crystal & space group & system & functional & remark & result \\
\hline
InGa₄AlSb₆ & P3m1, No. 156 & - & hybrid DFT (HSE06) & - & calculated E_g 0.49 eV \\
LuTaS₄ & P2/c, No. 13 & - & MACE-MPA-0 (machine-learned potential) & - & atomic volume 21.3 Å3/atom \\
Sn₂Ge₅Si & P3m1, No. 156 & - & DFT (r2SCAN) & - & cell parameter a 4.154 Å; c 13.63 Å; crystallographic density D_x 5.128 g cm⁻³; average nearest-neighbor distance 2.491 Å \\
MoW₂ & Cmme, No. 67 & with the lattice vectors of TaW₂ & DFT (r2SCAN) & - & calculated E_g 0.00 eV \\
TiB & Pnma, No. 62 & - & DFT-PBEsol & without LO-TO splitting & highest optical phonon frequency at Γ 786 cm-1 \\
Ba₃Sr₃Te₂Se₄ & C2, No. 5 & - & DFT (r2SCAN) & - & calculated min. direct gap 2.471 eV \\
Sc₂Si₃Ge & R3̄m, No. 166 & - & OFR2 & - & density of states within about 0.2 eV of the Fermi energy 0.776 states/eV per atom \\
InAl₂P₂Sb & P3m1, No. 156 & - & DFT-PBEsol & - & atomic volume 24.5 Å3/atom \\